Calculated properties

Hg2ReF6 in P-31m was studied in r2SCAN meta-GGA, where its mean combined spin moment of each Re atom and the polarization it induces equals 1.69 μ_B. CrVO4-type VPO4 in Cmcm was studied in r2SCAN+U, where its mean combined spin moment of each V atom and the polarization it induces equals 2 μ_B. Within r2SCAN+U, MnVO4 in C2/m is found to have a mean combined spin moment of each Mn atom and the polarization it induces of 4 μ_B. Li4FeW2SbO12 in P1 was studied in r2SCAN+U, where its mean combined spin moment of each Fe atom and the polarization it induces equals 5 μ_B. Within r2SCAN meta-GGA, Na3ZrV2S6 in C2/m is found to have a mean combined spin moment of each V atom and the polarization it induces of 2.5 μ_B. Within r2SCAN meta-GGA, Sc3Mn2Si3 in Cmcm (remark: With all its spins parallel, the crystal lies 59 meV per spin above this order in r2SCAN, which is far more than in the model. So its spins don't follow the model, and none of these values can be relied on) is found to have a mean combined spin moment of each Mn atom and the polarization it induces of 2.74 μ_B. K2Cu(SeO4)2 in P-1 was studied in r2SCAN+U, where its mean combined spin moment of each Cu atom and the polarization it induces equals 1 μ_B. BiMnCl6 in C2 was studied in r2SCAN+U+rVV10, where its mean combined spin moment of each Mn atom and the polarization it induces equals 4 μ_B. ZnWF6 in R-3 was studied in r2SCAN+U, where its mean combined spin moment of each W atom and the polarization it induces equals 2 μ_B. EuI2 (europous iodide) in Pnma was studied in r2SCAN+U, where its mean combined spin moment of each Eu atom and the polarization it induces equals 6.96 μ_B. Within r2SCAN meta-GGA, Cu2NiSbS4 in I-42m is found to have a mean combined spin moment of each Ni atom and the polarization it induces of 1.11 μ_B. PaMo4O12 in I4/mmm was studied in r2SCAN meta-GGA, where its mean combined spin moment of each Mo atom and the polarization it induces equals 0.95 μ_B.